HSE06 hybrid DFT run on triclinic Be4Sn4P4BiSb3 (P1, No. 1) finished: energy of mixing from BeSnPBi and BeSnPSb in the Cc structure = 1.107 meV/atom